rhombohedral PbZrO3 (R3c) was studied in DFT-r2SCAN, where its density ρ equals 7.89 g/cc, its ΔE vs. competing phases equals 33 meV/atom and its cohesive energy equals 6.12 eV/atom. Experimentally, PbZrO3 (Pbam) has a density of 8.3 g/cm³.
cubic TlCdF3 was studied in DFT-r2SCAN, where its theoretical electronic band gap equals 4.29 eV.
A (111) slab of lithium barium iodide Li2BaI4 (P4/nbm) was studied in r2SCAN+rVV10, where its surface energy γ equals 0.23 J/m^2.
Within r2SCAN+rVV10, the calcium platinum sulfide CaPt3S4 (Pm-3n) is found to have a volume of 18.0 A^3/atom.
BaSnAs2O6 (R-3m) was studied in DFT-PBEsol, where its magnetization M equals 0.00 Bohr magnetons per atom.
Within vdW-DF-cx, HfS2 (P63mc) is found to have a magnetization M of 0.00 Bohr magnetons per atom.
the Rh3Au overlayer on Ir(111) (+1.5% strain, 120 °C) was studied in VASP (RPBE), where its d-band centre (εd) equals -1.61 eV, its minimum exchange energy with the second layer equals 0.23 eV, its adsorption energy of CO equals -1.52 eV and its atop CO C-O stretch equals 2031 cm^-1.
Within DFT-r2SCAN, ThHf2Bi intermetallic (Cmcm) is found to have a density ρ of 12.34 g/cc, a ΔE vs. competing phases of 8 meV/atom, a cohesive energy of 5.60 eV/atom and an electronic density of states at the Fermi level N(EF) of 0.77 per eV per atom.
Within VASP (PBEsol), sodium-doped SnS with a dopant concentration of 10^18.15 cm⁻³, annealed at 275 °C after growth at 400 °C, an anion share of 1 and a hydrogen partial pressure of 10^−2.5 bar (remark: hydrogen from H2 or its compound with the anion, whichever gives it the lower chemical potential) is found to have a decimal logarithm of the hole number density per cubic centimetre of 19.38 and a supersaturation Δμ of -0.467 eV.
Within our DFT code (PBEsol), BN: monolayer hexagonal BN with 3 C added and 2 N removed, structure 4e1457 is found to have an E_rel (start = 0) of -3.83 eV.
Li3GaGeO5 (C2/m) was studied in DFT-r2SCAN, where its density ρ equals 4.72 g/cc, its ΔE vs. competing phases equals 36 meV/atom and its cohesive energy equals 4.70 eV/atom.
Si: silicon with 1 As and 2 C added, and 2 Si removed, structure 578a2c was studied in our DFT code (PBEsol), where its E_rel (start = 0) equals -0.04 eV.